DFT results

CdHg6SeTeS5 (Cm); PBEsol; bulk modulus B0: 55 GPa
KZnP (No. 194), (11-20) slab, thickness t = 8.1 Å; PBEsol; specific surface energy: 0.59 J/m²